Compound, Case, Theory, Remark, Result
amorphous Al2O3 with 7.2 OH per nm², "reaction O-H* + MoCp2H2 → O-MoH2(C5H5)* + CpH (MoCp2H2 = bis(cyclopentadienyl)dihydridomolybdenum) at a full inhibitor layer of acetic acid (bound by AcOH + OH* → C2H3O2* + H2O; 5.4 per nm²), less one molecule per cell,, 1.11 nm² cell", optB88-vdW//r²SCAN+rVV10, not checked against measurements; one patch of a glass that a learned potential made; the reference layer relaxed to a lower form; the slab has a lower form, reaction energy from the separated reactants to the adsorbed products 1.87 eV
bond scission of adsorbed CH3NC(CH3)NCH2 that gives CH3NC(CH3)NCH* and H* on rhodium (111), -, RPBE//rev-vdW-DF2, not checked against measurements, "surface reaction energy ΔE, each adsorbate in its own cell 0.04 eV"
cyclo[CH2CH2CH2CH2CH2CH]_ads → cyclo[CH2CH2CH2CH2CHCH]_ads + H_ads at the N/Ti-terminated TiN(100) surface, -, rev-vdW-DF2, not checked against measurements, "surface reaction energy ΔE, each adsorbate in its own cell 0.63 eV"
"loss of the cyclic CCHCHCHCHCH ligand from adsorbed Mo(cyclo-CCHCHCHCHCH) to the Mo(110) surface, leaving Mo*", -, r²SCAN+rVV10//rev-vdW-DF2, this method puts whole depositions too far uphill, "surface reaction energy ΔE, each adsorbate in its own cell 0.54 eV"
amorphous SiO2 with 4.1×10¹⁴ OH/cm², "reaction [C4H7O2]* + Hf(NMe2)4 → NMe2* + [C4H7O2]Hf(NMe2)3 (Hf(NMe2)4 = tetrakis(dimethylamido)hafnium) at a full inhibitor layer of butanoic acid (bound by nPrCOOH + OH* → C4H7O2* + H2O; 3.4 per nm²), surface cell area 1.45 nm²", rev-vdW-DF2//r²SCAN+rVV10, not checked against measurements; one patch of a glass that a learned potential made; the separated products may be too high; the slab has a lower form, "ΔE, separated reactants → separated products -0.28 eV"
step in which adsorbed CH2CHCHCH and adsorbed O react to give adsorbed CH2CHCHC and adsorbed OH on Ru(10-11), -, optB88-vdW//rev-vdW-DF2, not checked against measurements, "surface reaction energy ΔE, each adsorbate in its own cell -0.02 eV"
SiHI3* → SiI3* + H* on the Si-terminated tetragonal MoSi2(112) surface, -, optB88-vdW//rev-vdW-DF2, not checked against measurements; a pose with a barely broken bond is lower, "surface reaction energy ΔE, each adsorbate in its own cell -1.32 eV"
the reaction Mo((CH3)3CNH)((CH3)3CN)(NH2)* → Mo((CH3)3CN)(NH2)* + (CH3)3CNH* on Mo/N-terminated β-Mo2N(001), -, optB88-vdW//rev-vdW-DF2, this method puts whole depositions too far uphill; the program warned about an electronic state, "surface reaction energy ΔE, each adsorbate in its own cell -0.07 eV"
the reaction AlH(CH3)2* + CoCl2* → AlH(CH3)2Cl* + CoCl* on Al/Co-terminated CoAl(110), -, optB88-vdW//rev-vdW-DF2, this method puts whole depositions too far uphill; the program warned about an electronic state, "surface reaction energy ΔE, each adsorbate in its own cell -0.07 eV"
the reaction Al(CH3CH(CH2)CH3)(iPr-amd)* → Al(iPr-amd)* + CH3CH(CH2)CH3* on Al-terminated θ-CuAl2(001), "iPr-amd: N,N'-diisopropylacetamidinate", optB88-vdW//rev-vdW-DF2, this method puts whole depositions too far uphill, "surface reaction energy ΔE, each adsorbate in its own cell 0.47 eV"
Ir(CO)* → Ir* + CO* on the Ir(111) surface, -, rev-vdW-DF2, this method puts whole depositions too far uphill, "surface reaction energy ΔE, each adsorbate in its own cell 0.11 eV"
adsorbate-free GaN(10-10), "reaction In (adatom) + Ga (top layer) → In (top layer) + Ga (adatom) (an adatom's exchange into the top layer), 1.32 nm² supercell", r²SCAN+rVV10, not checked against measurements, ΔE_rxn 0.87 eV
amorphous Si3N4 with 4.3 F and 4.3 NH per nm², "reaction F* + BuSH → SBu* + HF (BuSH = butanethiol), 1.16 nm² cell", rev-vdW-DF2//r²SCAN+rVV10, not checked against measurements; its edge-sharing tetrahedra may be unusually reactive; one patch of a glass that a learned potential made; the slab has a lower form, "reaction energy from the separated reactants to the adsorbed products 0.30 eV; ΔE, separated reactants → separated products 0.70 eV; product desorption energy 0.40 eV"
otherwise bare Si(001)-(2×1), "reaction GeH2* → GeH* + H* (decomposition of an adsorbed fragment; the group's H moves to a surface Si atom that is bonded to its site) bridging neighbouring atoms of two dimers in one row (Si and Si), 2.36 nm² supercell", RPBE//r²SCAN+rVV10, not checked against measurements, reaction energy to the product at the most stable site found -0.81 eV
the reaction Cu(cod)* → Cu(cyclo[CH2CH2CHCHCH2CHCHCH])* + H* on Cu(111), "cod: 1,5-cyclooctadiene", r²SCAN+rVV10//rev-vdW-DF2, this method puts whole depositions too far uphill, "surface reaction energy ΔE, each adsorbate in its own cell 0.77 eV"
the reaction P2* → 2 P* on Ni/Si-terminated NiSi(111), -, optB88-vdW//rev-vdW-DF2, not checked against measurements, "surface reaction energy ΔE, each adsorbate in its own cell -0.61 eV"